DFT results

We ran PBE0 on a vacant Al site paired with Mg at the Al position (VAl–MgAl) in θ-Al2O3 (space group C2/m) (remark: Mg_Al–v_Al can rearrange into a lower defect) and found that its charge-state transition level (-2/-1) referenced to the VBM is 1.79 eV.